Calculated properties

Formula & Space group & Functional & Result \\
\hline
Cr$_2$ThB$_6$ & Immm, #71 & r2SCAN meta-GGA & Th 6d contribution to N(E$_F$) in states per eV per Th atom 0.12; Th 5f contribution to N(E$_F$) in states per eV per Th atom 0.27; Cr 3d contribution to N(E$_F$) in states per eV per Cr atom 0.82; B 2p contribution to N(E$_F$) in states per eV per B atom 0.078 \\
AlGa$_2$Pt$_4$Y & R$\bar{3}$m, #166 & r2SCAN meta-GGA & Y 4d contribution to N(E$_F$) in states per eV per Y atom 0.34; Pt 5d contribution to N(E$_F$) in states per eV per Pt atom 0.12; Ga 4s contribution to N(E$_F$) in states per eV per Ga atom 0.035; Ga 4p contribution to N(E$_F$) in states per eV per Ga atom 0.21; Al 3p contribution to N(E$_F$) in states per eV per Al atom 0.15 \\
LaRuPtGa2 & P4/nmm & r2SCAN meta-GGA & La 5d contribution to N(E$_F$) in states per eV per La atom 0.56; La 4f contribution to N(E$_F$) in states per eV per La atom 0.098; Ru 4d contribution to N(E$_F$) in states per eV per Ru atom 0.82; Pt 5d contribution to N(E$_F$) in states per eV per Pt atom 0.30; Ga 4s contribution to N(E$_F$) in states per eV per Ga atom 0.060; Ga 4p contribution to N(E$_F$) in states per eV per Ga atom 0.55 \\
LaYCu2Ga2 & P-3m1 & r2SCAN meta-GGA & La 5d contribution to N(E$_F$) in states per eV per La atom 0.90; La 4f contribution to N(E$_F$) in states per eV per La atom 0.094; Y 4d contribution to N(E$_F$) in states per eV per Y atom 0.61; Cu 3d contribution to N(E$_F$) in states per eV per Cu atom 0.14; Ga 4s contribution to N(E$_F$) in states per eV per Ga atom 0.015; Ga 4p contribution to N(E$_F$) in states per eV per Ga atom 0.70 \\
SrCaAg2Zn2 & P-3m1 & r2SCAN meta-GGA & Sr 4d contribution to N(E$_F$) in states per eV per Sr atom 0.69; Ca 3d contribution to N(E$_F$) in states per eV per Ca atom 0.51; Ag 4d contribution to N(E$_F$) in states per eV per Ag atom 0.028; Zn 3d contribution to N(E$_F$) in states per eV per Zn atom 0.004 \\
AlMnAg$_2$Se$_4$ & I$\bar{4}$, #82 & r²SCAN+rVV10 & Ag 4d contribution to N(E$_F$) in states per eV per Ag atom 0.25; Mn 3d contribution to N(E$_F$) in states per eV per Mn atom 0.37; Al 3p contribution to N(E$_F$) in states per eV per Al atom 0.028; Se 4p contribution to N(E$_F$) in states per eV per Se atom 0.57 \\
AuPd$_4$Sb & C2/m, #12 & r2SCAN meta-GGA & Pd 4d contribution to N(E$_F$) in states per eV per Pd atom 0.33; Au 5d contribution to N(E$_F$) in states per eV per Au atom 0.13; Sb 5s contribution to N(E$_F$) in states per eV per Sb atom 0.094; Sb 5p contribution to N(E$_F$) in states per eV per Sb atom 0.49 \\
Sc2Co2CuZn5 & P4/mbm & r2SCAN meta-GGA & Sc 3d contribution to N(E$_F$) in states per eV per Sc atom 0.88; Co 3d contribution to N(E$_F$) in states per eV per Co atom 0.79; Cu 3d contribution to N(E$_F$) in states per eV per Cu atom 0.11; Zn 3d contribution to N(E$_F$) in states per eV per Zn atom 0.014 \\
In$_4$RhY$_5$ & P4/mmm, #123 & r2SCAN meta-GGA & Y 4d contribution to N(E$_F$) in states per eV per Y atom 0.50; Rh 4d contribution to N(E$_F$) in states per eV per Rh atom 0.60; In 5s contribution to N(E$_F$) in states per eV per In atom 0.037; In 5p contribution to N(E$_F$) in states per eV per In atom 0.23 \\
HfY$_4$As$_5$ & I4/m, #87 & r2SCAN meta-GGA & Y 4d contribution to N(E$_F$) in states per eV per Y atom 0.26; Hf 5d contribution to N(E$_F$) in states per eV per Hf atom 0.46; As 4s contribution to N(E$_F$) in states per eV per As atom 0.002; As 4p contribution to N(E$_F$) in states per eV per As atom 0.073 \\
AuPt$_2$Y & I$\bar{4}$m2, #119 & r2SCAN meta-GGA & Y 4d contribution to N(E$_F$) in states per eV per Y atom 0.32; Pt 5d contribution to N(E$_F$) in states per eV per Pt atom 0.12; Au 5d contribution to N(E$_F$) in states per eV per Au atom 0.033 \\
Zr$_6$C$_2$NSe$_3$ & C2/m, #12 & r2SCAN meta-GGA & Zr 4d contribution to N(E$_F$) in states per eV per Zr atom 1.01; C 2p contribution to N(E$_F$) in states per eV per C atom 0.033; N 2p contribution to N(E$_F$) in states per eV per N atom 0.034; Se 4p contribution to N(E$_F$) in states per eV per Se atom 0.14 \\
Zn$_4$Pd$_2$Y & P4$_2$/mnm, #136 & r2SCAN meta-GGA & Y 4d contribution to N(E$_F$) in states per eV per Y atom 0.77; Pd 4d contribution to N(E$_F$) in states per eV per Pd atom 0.13; Zn 3d contribution to N(E$_F$) in states per eV per Zn atom 0.007 \\
Al$_2$Ir$_2$NiCoV$_2$ & P$\bar{4}$m2, #115 & r2SCAN meta-GGA & V 3d contribution to N(E$_F$) in states per eV per V atom 1.19; Co 3d contribution to N(E$_F$) in states per eV per Co atom 0.11; Ni 3d contribution to N(E$_F$) in states per eV per Ni atom 0.82; Ir 5d contribution to N(E$_F$) in states per eV per Ir atom 0.24; Al 3p contribution to N(E$_F$) in states per eV per Al atom 0.096 \\
In$_4$Ag$_3$PdSr$_2$ & P$\bar{4}$m2, #115 & r2SCAN meta-GGA & Sr 4d contribution to N(E$_F$) in states per eV per Sr atom 0.58; Pd 4d contribution to N(E$_F$) in states per eV per Pd atom 0.23; Ag 4d contribution to N(E$_F$) in states per eV per Ag atom 0.062; In 5s contribution to N(E$_F$) in states per eV per In atom 0.055; In 5p contribution to N(E$_F$) in states per eV per In atom 0.71 \\
IrGe & P63/mmc & r2SCAN meta-GGA & Ir 5d contribution to N(E$_F$) in states per eV per Ir atom 0.37; Ge 4s contribution to N(E$_F$) in states per eV per Ge atom 0.050; Ge 4p contribution to N(E$_F$) in states per eV per Ge atom 0.21 \\
AlGaIrRu & Pmmm, #47 & r2SCAN meta-GGA & Ru 4d contribution to N(E$_F$) in states per eV per Ru atom 0.59; Ir 5d contribution to N(E$_F$) in states per eV per Ir atom 0.28; Ga 4s contribution to N(E$_F$) in states per eV per Ga atom 0.007; Ga 4p contribution to N(E$_F$) in states per eV per Ga atom 0.094; Al 3p contribution to N(E$_F$) in states per eV per Al atom 0.11 \\
ScYSb & P4/nmm, #129 & r2SCAN meta-GGA & Y 4d contribution to N(E$_F$) in states per eV per Y atom 0.84; Sc 3d contribution to N(E$_F$) in states per eV per Sc atom 0.82; Sb 5s contribution to N(E$_F$) in states per eV per Sb atom 0.006; Sb 5p contribution to N(E$_F$) in states per eV per Sb atom 0.082 \\
Ga$_2$La$_6$Ge & Immm, #71 & r2SCAN meta-GGA & La 5d contribution to N(E$_F$) in states per eV per La atom 0.96; La 4f contribution to N(E$_F$) in states per eV per La atom 0.086; Ga 4s contribution to N(E$_F$) in states per eV per Ga atom 0.010; Ga 4p contribution to N(E$_F$) in states per eV per Ga atom 0.32; Ge 4s contribution to N(E$_F$) in states per eV per Ge atom 0.021; Ge 4p contribution to N(E$_F$) in states per eV per Ge atom 0.17 \\
ordered Zr$_2$Se$_{2.5}$S$_{0.5}$ & C2/m, #12 & r2SCAN meta-GGA & Zr 4d contribution to N(E$_F$) in states per eV per Zr atom 0.44; Se 4p contribution to N(E$_F$) in states per eV per Se atom 0.10; S 3p contribution to N(E$_F$) in states per eV per S atom 0.018 \\
Ni3Ir & P63/mmc & r2SCAN meta-GGA & Ni 3d contribution to N(E$_F$) in states per eV per Ni atom 1.33; Ir 5d contribution to N(E$_F$) in states per eV per Ir atom 0.95 \\
Ti8V2Ir & C2/m & r2SCAN meta-GGA & Ti 3d contribution to N(E$_F$) in states per eV per Ti atom 0.73; V 3d contribution to N(E$_F$) in states per eV per V atom 0.43; Ir 5d contribution to N(E$_F$) in states per eV per Ir atom 0.13 \\
Pt$_5$Sc$_2$Si$_3$ & Cmc2$_1$, #36 & r2SCAN meta-GGA & Sc 3d contribution to N(E$_F$) in states per eV per Sc atom 0.54; Pt 5d contribution to N(E$_F$) in states per eV per Pt atom 0.23; Si 3p contribution to N(E$_F$) in states per eV per Si atom 0.31 \\
CuCaSrGe$_2$Si & Fmmm, #69 & r2SCAN meta-GGA & Sr 4d contribution to N(E$_F$) in states per eV per Sr atom 0.17; Ca 3d contribution to N(E$_F$) in states per eV per Ca atom 0.19; Cu 3d contribution to N(E$_F$) in states per eV per Cu atom 0.047; Ge 4s contribution to N(E$_F$) in states per eV per Ge atom 0.005; Ge 4p contribution to N(E$_F$) in states per eV per Ge atom 0.16; Si 3p contribution to N(E$_F$) in states per eV per Si atom 0.17 \\